| crystal | symmetry | system | theory | remark | E_form [eV] |
|---|---|---|---|---|---|
| Cu₄Sr₃As₄ | P3̄m1 | neutral Sr vacancy (site 2 of 2), 33-atom supercell, referenced to the pure elements | optB86b-vdW | doubtful: it includes the strain energy of another functional's geometry | 3.85 |
| Mo₁₄WTa | P4/mmm | neutral Ta-on-Mo antisite (site 2 of 5), 32-atom supercell, referenced to the pure elements | DFT-r2SCAN | - | -0.58 |
| ordered W₀.₇₅Mo₀.₂₅Ru₃ | Pmm2 | neutral W vacancy (site 3 of 3), 32-atom supercell, referenced to the pure elements | BEEF-vdW | doubtful: it includes the strain energy of another functional's geometry | 2.95 |
| Zn₂CdMg₃O₆ | C222 | neutral Cd-on-Zn antisite, 24-atom supercell, referenced to the pure elements | DFT-r2SCAN | - | 1.17 |